{"formula": "PdTe2Se3", "sg": "Pm, #6", "xc": "PET-OMAD-S (machine-learned potential)", "remark": "doubtful: the cell and its end members may not have kept one structure", "energy of mixing from PdTe5 and PdSe5 in the P2/m structure [meV/atom]": -27.63}
{"formula": "PdTe3Se2", "sg": "P2/m, #10", "xc": "SCAN", "remark": "doubtful: it includes the strain energy of another functional's geometry", "energy of mixing from PdTe5 and PdSe5 in the P2/m structure [meV/atom]": -35.71}